Computed values

When TiO2 (P42/nmc) is calculated with AM05 (remark: doubtful), the hole mass (harmonic mean over directions) is 1.561 m_e. In experiments on TiO2 (anatase, I41/amd), the hole mass is 0.8 m_e (298 K).

We ran GGA-PBE on SnSi5Ge6 (Pm) (-0.8% uniaxial strain along [100]) and found that its hole mass (harmonic mean over directions) is 0.107 m_e, its energy relative to the unstrained cell is 0.636 meV/atom and its uniaxial stress, positive in tension is -1.015 GPa.